DFT (PBE) gives a (001)-oriented surface of CrB-type calcium monosilicide [Cmcm, no. 63] (3.9 Å film) (remark: doubtful: it includes the strain energy of another functional's geometry) an E_surf of 0.85 J m⁻². DFT (r2SCAN) gives a (110)-oriented surface of zinc-blende aluminum monophosphide [F-43m, no. 216] (11.7 Å film) (remark: doubtful: it includes the strain energy of another functional's geometry) an E_surf of 1.04 J m⁻². DFT (PBE) gives a (001)-oriented surface of AuAg3 [C2/m, no. 12] (9.8 Å film) (remark: doubtful: it includes the strain energy of another functional's geometry) an E_surf of 0.83 J m⁻². DFT (PBEsol) predicts that a (001)-oriented surface of VW2Si6 [Immm, no. 71] (14.3 Å film) has an E_surf of 3.04 J m⁻².